{"compound": "Ru4RhNi3", "space_group": "Imm2, No. 44", "method": "PBEsol", "electronic DOS in a window of about ±0.4 eV centered on the Fermi energy [states/eV per atom]": 1.335}
{"compound": "Pt5Zn", "space_group": "P4/mmm, No. 123", "system": "nickel incorporated on the platinum sublattice (site 2 of 3), sublattice concentration 1/20", "method": "r2SCAN+SOC", "electronic DOS in a window of about ±0.4 eV centered on the Fermi energy [states/eV per atom]": 1.002}
{"compound": "PtPd5As", "space_group": "P4/mmm", "system": "neutral As-on-Pd antisite (12-fold site), 28-atom cell", "method": "SCAN+rVV10", "electronic DOS in a window of about ±0.4 eV centered on the Fermi energy [states/eV per atom]": 0.658}
{"compound": "NiB", "space_group": "Cmcm", "method": "PBEsol", "electronic DOS in a window of about ±0.4 eV centered on the Fermi energy [states/eV per atom]": 0.312}
{"compound": "BaIrRhP2", "space_group": "I-4m2, No. 119", "system": "neutral iridium-on-rhodium antisite, 25-atom simulation cell", "method": "r2SCAN", "electronic DOS in a window of about ±0.4 eV centered on the Fermi energy [states/eV per atom]": 0.501}
{"compound": "PtAu2Zn", "space_group": "I-4m2, No. 119", "system": "silver incorporated on the platinum sublattice, sublattice concentration 1/8", "method": "vdW-DF", "electronic DOS in a window of about ±0.4 eV centered on the Fermi energy [states/eV per atom]": 0.250}
{"compound": "ScHfTi2Sb2", "space_group": "I4mm, No. 107", "method": "HSE06", "electronic DOS in a window of about ±0.4 eV centered on the Fermi energy [states/eV per atom]": 0.601}
{"compound": "Mo3VS3Te5", "space_group": "P1, No. 1", "system": "neutral sulfur self-interstitial, 24-atom simulation cell", "method": "HSE06", "remark": "doubtful: the cells may differ in a second way, such as a distortion that only some of them made, so their differences needn't come from the stated change", "electronic DOS in a window of about ±0.4 eV centered on the Fermi energy [states/eV per atom]": 0.208}